Simulation summary

r2SCAN+rVV10 run on Si(110), with one H on each top Si atom, etch step (*Si)(*SiH)SiI2 → the surface without it + SiI2(g) (SiI2 leaving; once the site has reacted with 1 HI), 1.25 nm² cell (remark: not checked against measurements) finished: ΔE (adsorbed products, before desorption) = 0.35 eV
rev-vdW-DF2 run on bare hexagonal La2O3(0001), ordered monolayer of the amine C6H7N (R-NH2 → RNH2*, R = phenyl), 3.74 molecules per nm², 2 per cell (remark: this kind of calculation missed its lab check) finished: monolayer height, measured from the uncoated surface's highest atom to the molecules' highest atom with H omitted = 5.2 angstrom
r2SCAN+rVV10 run on H-covered GaP(001)-2×2, neutral N atom on P's site, dimers with one H each, 1.18 nm² simulation cell (remark: this method missed its lab check) finished: segregation energy from the ninth atomic layer to the top atomic layer (a covered site) (negative if favourable) = -0.41 eV, segregation energy from the ninth atomic layer to the top atomic layer (a threefold site next to one anion) (negative if favourable) = -0.20 eV, energy change on moving the solute from the ninth to the third atomic layer (negative if favourable) = -0.66 eV, segregation energy from the ninth to the fifth atomic layer (negative if favourable) = -0.02 eV, segregation energy from the ninth to the seventh atomic layer (negative if favorable) = -0.16 eV
r2SCAN with half a core hole run on a-InZnO (In:Zn = 2:1), O atom (neighbours Zn at 1.88 Å (which has 5 O), Zn at 1.90 Å (4 O), In at 2.05 Å (5 O)), quenched sample no. 8, free of defects, convolved with a 1 eV broadening function, energies calibrated on the observed peak of ZnO (remark: such values missed their lab check; a learned potential made the glass) finished: O K-edge XAS peak position (5th of 5 peaks) = 546.0 eV
r2SCAN+rVV10 run on Li-Ti co-doped wurtzite GaN with 4.17% Li and 8.33% Ti on the cation sites, zero stress, single Ga42Ti4Li2N48 SQS, homogeneous polarization switching via the nonpolar h-BN-like phase (remark: this method missed its lab check; real films switch at far lower fields) finished: forward-switching intrinsic E_c, from the steepest gradient of the energy–polarization path = 34.6 MV/cm, E_c,int from the path's maximum slope, backward direction = 34.1 MV/cm
hybrid DFT (HSE06) run on 4H-SiC (P63mc), P on C's site next to vanadium (V, which isn't a vacancy) on Si's site, 4H polytype, charge 0, spin 1, on the quasi-cubic site of C and the quasi-cubic site of Si, about C3v symmetry, nucleus: C with 4 Si at 1.93 to 1.94 Å and 1 V at 2.47 Å, 2.47 Å from the atom with the most spin finished: ¹³C hyperfine A-tensor eigenvalue closest to zero = -2.08 MHz, middle principal component of the carbon-13 HFC tensor (ordered by magnitude) = -2.57 MHz, A(¹³C) principal value (largest in magnitude) = -2.57 MHz, core spin-polarisation contribution to the ¹³C Fermi contact term = -1.05 MHz
optB88-vdW//rev-vdW-DF2 run on reaction Rh(CH2CHCH2)(CO)2(g) + 21/4 O2(g) → Rh(cr) + 5 CO2(g) + 5/2 H2O(g) (remark: this method missed its lab check, putting depositions too far uphill) finished: E_elec(products) − E_elec(reactants) = -23.12 eV, Gibbs reaction energy at 200 °C, all gases at 1 bar each = -23.35 eV, Gibbs reaction energy at 300 °C, all gases at 1 bar each = -23.44 eV, Gibbs reaction energy at 400 °C, all gases at 1 bar each = -23.52 eV
rev-vdW-DF2 run on Ga in place of one Si atom 0.4 Å below the Sc-terminated ScSi(010) surface, axes c < a < b (remark: this method missed its lab check on pure metals; run without spin, though it may be magnetic) finished: substitution energy of Ga for Si (Ga referenced to gas-phase GaH3 minus 3/2 H2, Si to solid Si) = -1.36 eV, ΔE_seg (this site minus the equivalent site at 5.4 Å depth) = -0.27 eV
r2SCAN+rVV10 + harmonic transition-state theory on rescaled rev-vdW-DF2 geometries and vibrations run on N migration toward the Al-terminated (100) face of NiAl from below, N adlayer at 4.5 at./nm² (3 at./cell), only the most weakly held atom starting below the surface, from its energetically preferred site within a depth of 2.15 Å to its preferred surface site (remark: not checked against measurements; almost no barrier, so only a formal rate) finished: log₁₀ rate constant (s⁻¹) at 200 °C = 12.7, log₁₀ rate constant (s⁻¹) at 300 °C = 12.8, log₁₀ rate constant (s⁻¹) at 400 °C = 12.8
PBE0-D3(BJ)/SMD//B3LYP-D4 with no outer waters and a literature proton hydration energy run on aqueous equilibrium [Co(C10H12N2O8)(H2O)]²⁻ ⇌ [Co(C10H12N2O8)(OH)]³⁻ + H⁺, ligand, in any protonation state: ethylenediaminetetraacetate (remark: the same calculation in ωB97M-V/SMD missed its lab check; the method's mean absolute error on like measurements is 4.1 log units) finished: ionisation constant pKa at 25 °C = 19.3
CCSD(T)//ωB97X-D3(BJ) run on gas-phase dissociation Hf(NH2)3(NMe2) → Hf(NH2)2(NMe2) + NH2 (remark: not checked against measurements) finished: ΔE_diss(0 K) = 4.54 eV
ωB97M-V//ωB97X-D3(BJ) run on electron-attachment-induced C2H4 loss from gas-phase Cr(C2H4)(CO)5 giving Cr(CO)5⁻ (remark: not checked against measurements) finished: 0 K thermochemical limit for the reaction = -0.78 eV